{"compound": "SiBr* + * → Br* + Si* on Mo(321), with * a surface site", "method": "RPBE//rev-vdW-DF2", "remark": "the saddle is mainly another motion than the bond's breaking", "activation energy from the adsorbed reactant [eV]": 0.35}
{"compound": "reaction Ru(cymene)(tmm)* → Ru(tmm)* + cymene* on Ru(0001)", "system": "cymene: p-cymene, tmm: trimethylenemethane", "method": "optB88-vdW//rev-vdW-DF2", "remark": "the same calculation in rev-vdW-DF2 missed its lab check; DFT didn't follow the whole path; the saddle is mainly another motion than the bond's breaking", "activation energy from the adsorbed reactant [eV]": 0.88, "transition-state energy referenced to the vapour-phase reactant [eV]": -0.85}
{"compound": "the reaction MoO2(HCl)N* → MoO2N* + HCl* on Mo/N-terminated β-Mo2N(001)", "method": "rev-vdW-DF2", "remark": "this method missed its lab check; only an estimate, as no saddle converged; further bonds break past the saddle", "activation energy from the adsorbed reactant [eV]": 0.03}
{"compound": "loss of one H atom from adsorbed CH2NH to the surface, forming CH2N* and H*, on Si-terminated Mo5Si3(110)", "method": "rev-vdW-DF2", "remark": "this method missed its lab check", "activation energy from the adsorbed reactant [eV]": 1.49, "transition-state energy referenced to the vapour-phase reactant [eV]": -0.78}
{"compound": "scission of surface-bound Al(CH2CHCH2)(CH3)2 into surface-bound Al(CH3)2 and CH2CHCH2 on the Al/Co termination of CoAl(110)", "method": "optB88-vdW//rev-vdW-DF2", "remark": "the same calculation in rev-vdW-DF2 missed its lab check; a bond is so stretched that an adsorbate may be little more than its pieces; only an estimate, as no saddle converged", "activation energy from the adsorbed reactant [eV]": 0.05}
{"compound": "reaction Rh(acac)3* → Rh(CH3C(O)CHC(CH2)O)(acac)2* + H* on Rh(111) precovered with 2.5 CH3 per nm²", "system": "1.57 nm² cell, acac: acetylacetonate", "method": "RPBE//rev-vdW-DF2", "remark": "the search may have missed a lower arrangement of the layer; the reactant is unbound in this method, so this means little", "activation energy from the adsorbed reactant [eV]": 0.18}
{"compound": "the reaction Si3H8* → SiH3SiH2SiH2* + H* on Si-terminated CoSi2(111)", "method": "r²SCAN+rVV10//rev-vdW-DF2", "remark": "the same calculation in rev-vdW-DF2 missed its lab check; an adsorbed state has a lower form, perhaps behind a barrier; the saddle is mainly another motion than the bond's breaking", "activation energy from the adsorbed reactant [eV]": 0.22}
{"compound": "elementary step CH2CCH* → CH2C* + CH* over (Ni,Si)-terminated NiSi(010) indexed with b < a < c", "method": "optB88-vdW//rev-vdW-DF2", "remark": "the same calculation in rev-vdW-DF2 missed its lab check", "activation energy from the adsorbed reactant [eV]": 1.73}
{"compound": "formation of NH2* and H* from NH3* on the Ir(111) slab with EtCp preadsorbed at a surface density of 1.9 nm⁻²", "system": "lateral cell area: 1.61 nm²", "method": "RPBE//rev-vdW-DF2", "activation energy from the adsorbed reactant [eV]": 1.47, "activation barrier for the back reaction starting from separately adsorbed products [eV]": 1.21}
{"compound": "the reaction NCH2CH2N* → NCH2CHN* + H* on Al/Ni-terminated NiAl(110)", "method": "RPBE//rev-vdW-DF2", "activation energy from the adsorbed reactant [eV]": 1.06}
{"compound": "reaction cyclo[CH2CH2CH2CH2CH2CH2]* → cyclo[CH2CH2CH2CH2CH2CH]* + H* on Si-terminated hexagonal MoSi2(10-11)", "method": "rev-vdW-DF2", "remark": "this method missed its lab check", "activation energy from the adsorbed reactant [eV]": 1.52, "transition-state energy referenced to the vapour-phase reactant [eV]": 1.05}
{"compound": "surface reaction CH2C(O)CHCCH_ads → CH2CCHCCH_ads + O_ads on IrAl(110), Al/Ir termination", "method": "rev-vdW-DF2", "remark": "this method missed its lab check", "activation energy from the adsorbed reactant [eV]": 1.38}
{"compound": "the reaction RhH(PF3)4* → RhH(PF3)3* + PF3* on Si-terminated MnP-type RhSi(011) (axes b < a < c)", "method": "optB88-vdW//rev-vdW-DF2", "remark": "the same calculation in rev-vdW-DF2 missed its lab check", "activation energy from the adsorbed reactant [eV]": 0.48, "transition-state energy referenced to the vapour-phase reactant [eV]": -0.38}
{"compound": "the reaction Ta(CH3O)2(NH3)* → Ta(CH3O)(NH3)* + CH3O* on N-terminated ε-TaN(10-11)", "method": "RPBE//rev-vdW-DF2", "activation energy from the adsorbed reactant [eV]": 0.86}
{"compound": "step Cu(CH3C(CH2)CH3)* → Cu* + CH3C(CH2)CH3* on the Al-terminated θ-CuAl2(001) surface", "method": "r²SCAN+rVV10//rev-vdW-DF2", "remark": "the same calculation in rev-vdW-DF2 missed its lab check; the saddle has no imaginary mode on a rigid slab; the saddle is mainly another motion than the bond's breaking", "activation energy from the adsorbed reactant [eV]": 1.01}
{"compound": "fragmentation of a C6 chain adsorbed on Si-terminated TaSi2(10-12) into 2 surface-bound CCC species", "system": "chain-C6: a chain of bare carbon atoms", "method": "optB88-vdW//rev-vdW-DF2", "remark": "the same calculation in rev-vdW-DF2 missed its lab check; the surface itself rearranges; a much lower path may exist", "activation energy from the adsorbed reactant [eV]": 1.61}
{"compound": "the reaction SiH2N(C(CH3)(NCH3))(CH3)* → Me-amd* + SiH2* on Ru/Si-terminated CsCl-type RuSi(110)", "system": "Me-amd: N,N'-dimethylacetamidinate", "method": "RPBE//rev-vdW-DF2", "activation energy from the adsorbed reactant [eV]": 0.85}
{"compound": "the reaction CH2OH* → CH2* + OH* on Al/Rh-terminated RhAl(110)", "method": "r²SCAN+rVV10//rev-vdW-DF2", "remark": "the same calculation in rev-vdW-DF2 missed its lab check", "activation energy from the adsorbed reactant [eV]": 0.54}
{"compound": "loss of one H atom from adsorbed C2H5 to the surface, forming CH3CH* and H*, on Al-terminated Al3Ti(110)", "method": "optB88-vdW//rev-vdW-DF2", "remark": "the same calculation in rev-vdW-DF2 missed its lab check", "activation energy from the adsorbed reactant [eV]": 1.13}